Computed values

We ran DFT-r2SCAN on N at an interstitial site of the Σ5 (310)[001] symmetrical tilt boundary in CsCl-structured NiAl (solute concentration at the boundary of 1 atom/0.78 nm²) (remark: not checked against measurements; the host has moments that may be an artifact) and found that its Δ(2γ_int) per solute atom in the Rice-Wang model, solute in the as-cleaved position (negative = embrittling) is -0.35 eV, its change in ideal work of separation per area, solute remaining where cleavage leaves it is -0.07 J/m² and its E_seg^FS of an interstitial solute from bulk NiAl, solute kept at its as-cleaved position (negative = bound) is -1.72 eV.
When a Si dangling bond (backed by two Si and one O) with P in place of the Si near the interface of La-doped HfO2/SiO2 on Si(001) (0.4 Å from the bottom SiO₂/Si(001) interface (interface 4), on the Si side) is calculated with DFT-r2SCAN (remark: one site in one model; not checked against measurements), the passivation reaction energy (negative if exothermic) exchanging atoms with black P and Si (Fermi level at mid-gap of Si) is -0.19 eV.
We ran transition-state theory on optB88-vdW//r2SCAN+rVV10 on the reaction O-H* + MoCl5 → O-MoCl4* + HCl at a full inhibitor layer of 1,3-diisopropylimidazol-2-ylidene (bound by IiPr + H* → C9H17N2*; 0.7 per nm²) on a-SiO₂ slab with 4.1 surface OH per nm² (1.45 nm² supercell, gas pressure 10 Pa) (remark: not checked against measurements; one patch of a glass that a learned potential made; the slab has a lower form; with estimated vibrations) and found that its k_B T² d ln k_des/dT for the gaseous product at 400 °C is 0.51 eV and its log10 of the desorption rate constant of the gaseous product in s⁻¹ at 400 °C is 10.5.
We ran CCSD(T)//ωB97X-D3(BJ) on dissociative ionization of gaseous IrI(CO) into Ir(CO) + I⁺ + 2 e⁻ by electron impact (remark: not checked against measurements; includes a large, rough spin-orbit shift; a ground state's spin is unsure) and found that its thermochemical threshold at 0 K is 12.44 eV.
When tetragonal (P42/nmc) HfO2 with Al on 12.5% of the cation sites and compensating vacancies on 3.12% of the O sites, with the dopants filling adjacent cation planes in turn, normal to the polar phase's a axis (relaxed lattice, Hf₂₈Al₄O₆₂ simulation cell) is calculated with DFT-r2SCAN (remark: the same calculation in r2SCAN+rVV10 missed its lab check; the tetragonal cell is distorted, and is tetragonal only on average), the energy above the polar orthorhombic phase (Pca2_1) is 14.9 meV per formula unit.
We ran r2SCAN+rVV10 on the reaction Ga* + 3 F* + 2 SiCl4(g) → Ga vacancy + GaFCl2(g) + 2 SiFCl3(g) at a top Ga atom (originally bonded to 6 F) on GaF₃(01-12) surface at a six-coordinate site (A = 2.01 nm² per surface cell) (remark: this method missed its lab check on which materials etch) and found that its energy of the overall reaction per atom removed is 2.78 eV.
We ran scalar-relativistic LDA on a neutral Al atom interacting with a neutral Ta atom in vacuum (pair energy minus the sum of the isolated-atom energies, lowest state found) (remark: not checked against measurements) and found that its V(r = 0.6 Å) is 737.5 eV, its V(r = 0.7 Å) is 429.7 eV and its V(r = 0.8 Å) is 267.1 eV.
When an F atom (bonded to Ru of the surface; F-surface Ru 2.01 Å) of reacted ClF3 (split into ClF2 (on Ru) and F (on Ru)) on H/Ru(0001) (1 ML, fcc hollow) (adsorption density 0.99 nm⁻²) is calculated with RPBE ΔSCF on r2SCAN+rVV10 geometries (remark: its lab check passed, but had no case like this; other products may be lower), the F 1s core-level binding energy relative to E_F (calibrated against one experimental peak) is 681.97 eV.
When an O atom (neighbours Ga at 1.84 Å (which has 4 O), Zn at 1.94 Å (5 O), Zn at 2.31 Å (5 O), In at 2.34 Å (6 O)) in amorphous indium gallium zinc oxide with an atomic ratio of In:Ga:Zn = 1:3:6 (undefected host, quenched structure no. 1) is calculated with DFT-r2SCAN (remark: not checked against measurements; a learned potential made the glass), the initial-state contribution to the O 1s binding energy shift from the average over O atoms in the defect-free film is 0.01 eV.
When a neutral B atom interacting with a neutral Cd atom in vacuum (pair energy minus the sum of the isolated-atom energies, lowest state found) is calculated with scalar-relativistic PBE0 (remark: not checked against measurements), the V(r = 0.4 Å) is 947.6 eV, the V(r = 0.45 Å) is 696.3 eV, the V(r = 0.5 Å) is 526.0 eV, the V(r = 0.6 Å) is 307.5 eV, the V(r = 0.7 Å) is 178.5 eV and the V(r = 0.8 Å) is 106.1 eV.
When the reaction AlHBr2* → AlHBr* + Br* on W(110) is calculated with rev-vdW-DF2 (remark: this method puts whole depositions too far uphill), the reaction energy at infinite separation of the adsorbed species is -0.62 eV.
We ran optB88-vdW//rev-vdW-DF2 on CH3NH2 adsorbed on Sc/Si-terminated ScSi(010) (axes c < a < b) (remark: the same calculation in rev-vdW-DF2 missed its lab check; the program warned about an electronic state) and found that its binding energy to the surface (negative if bound) is -1.21 eV and its formation energy (gas-phase references: CH₄, NH₃, H₂) is -0.18 eV.